| Crystal | Symmetry | System | Theory | Remark | Result |
|---|---|---|---|---|---|
| ordered Ga0.5Al0.5As0.5Sb0.5 | Pmc21, #26 | +1% (100) biaxial strain | DFT (LDA) | - | calculated smallest direct gap 0.166 eV |
| Ca2SbH | P4/nmm, #129 | - | PET-MAD-S 1.6 (machine-learned potential) | - | energy of formation -1.05 eV per atom |
| Cu3AsS4 | P-43m, #215 | under uniaxial strain of +2% in the [110] direction | PET-OMat-S (machine-learned potential) | - | energy relative to the unstrained cell 1.595 meV/atom; uniaxial stress, positive in tension 1.403 GPa |
| Hf4RhPd | P4/mmm | - | DFT-PBEsol | - | lowest optical phonon at the zone centre (negative if imaginary) 57.59 cm⁻¹; resistivity from phonons at 300 K (in the basal plane) 22.85 μΩ cm; resistivity from phonons at 300 K (along c) 36.13 μΩ cm; electron-phonon coupling constant λ 0.433; electrons' mean free path at 300 K 5.348 nm |
| ordered MoGe0.2Si0.8 | P4/mmm, #123 | - | DFT-PBEsol | - | energy of formation -0.13 eV per atom |
| CoK2F2Br2 | C2/m, #12 | +2% (001) biaxial strain | r²SCAN+rVV10 | doubtful: the cell isn't fully relaxed | volume 22.2 Å³ per atom |
| ordered Mg0.25Cd0.75Se0.25Te0.75 | P3m1, #156 | - | DFT-PBEsol | - | volume 32.4 Å³ per atom |
| RhIrSr2N2 | Pmmm, #47 | - | DFT (r2SCAN) | - | density of states within about 0.2 eV of the Fermi level 0.315 states/eV per atom |